DFT results

r2SCAN run on Ta5Be2As (I4/mcm, No. 140) finished: magnetic moment = 0.0 Bohr magnetons per atom
r2SCAN run on Ag3ZnIn3 (R-3) finished: magnetic moment = 0.0 Bohr magnetons per atom
r2SCAN run on ThNi5Si3 (Cmcm, No. 63) finished: magnetic moment = 0.0 Bohr magnetons per atom
r2SCAN run on Cd3BeTe4 (P-43m) finished: magnetic moment = 0.0 Bohr magnetons per atom
r2SCAN+rVV10 run on CuCdIn4 (P4/mcc, No. 124) finished: magnetic moment = 0.0 Bohr magnetons per atom
r2SCAN run on VNi4Ge (C2/m, No. 12) (remark: the magnetic order is undecided) finished: magnetic moment = 0.0 Bohr magnetons per atom
r2SCAN+rVV10 run on K3V3O8 (P-3m1, No. 164) finished: magnetic moment = 0.0 Bohr magnetons per atom
r2SCAN run on Hf2B (R-3m, No. 166) finished: magnetic moment = 0.0 Bohr magnetons per atom
r2SCAN+D4 run on SbTe (P-3m1, No. 164) finished: magnetic moment = 0.0 Bohr magnetons per atom
r2SCAN+rVV10 run on Ruddlesden-Popper distrontium iridium tetroxide (remark: the magnetic order is undecided) finished: magnetic moment = 0.1 Bohr magnetons per atom; vs measured: saturation moment per atom 0.0071 μB (polycrystal, 5 K, weak ferromagnet, value at 70 kOe, magnetometry)
r2SCAN+U run on BaCaMoF7 (P21/c, No. 14) (remark: the magnetic order is undecided) finished: magnetic moment = 0.3 Bohr magnetons per atom
r2SCAN run on Lu2RhHg (P4/mmm, No. 123) finished: magnetic moment = 0.0 Bohr magnetons per atom
r2SCAN+rVV10 run on NiAgBi2 (P-3m1) finished: magnetic moment = 0.0 Bohr magnetons per atom
r2SCAN run on NiCu8 (I4/mmm, No. 139) finished: magnetic moment = 0.0 Bohr magnetons per atom
r2SCAN+U run on Na2LiNi3O6 (P-1, No. 2) finished: magnetic moment = 0.0 Bohr magnetons per atom
r2SCAN+rVV10 run on Pb3Bi2Te6 (R-3m, No. 166) finished: magnetic moment = 0.0 Bohr magnetons per atom
HSE06 run on Cu2GaAlSe4 (I-4, No. 82) finished: magnetic moment = 0.0 Bohr magnetons per atom
r2SCAN run on ZrMn6Sn6 (P6/mmm) finished: magnetic moment = 0.0 Bohr magnetons per atom
r2SCAN run on La3Pt4Zn7 (Immm, No. 71) finished: magnetic moment = 0.0 Bohr magnetons per atom
r2SCAN run on Sc6CoNi2 (Immm, No. 71) finished: magnetic moment = 0.0 Bohr magnetons per atom
r2SCAN run on double perovskite NaLa2IrO6 finished: magnetic moment = 0.0 Bohr magnetons per atom
r2SCAN run on Sr3CuAu2 (Pnma, No. 62) finished: magnetic moment = 0.0 Bohr magnetons per atom
r2SCAN run on nickel germanide (Pm-3m, No. 221) finished: magnetic moment = 0.0 Bohr magnetons per atom
r2SCAN+rVV10 run on Nd2MgSnO6 (P21/c, No. 14) (remark: 4f moments left out) finished: magnetic moment = 0.0 Bohr magnetons per atom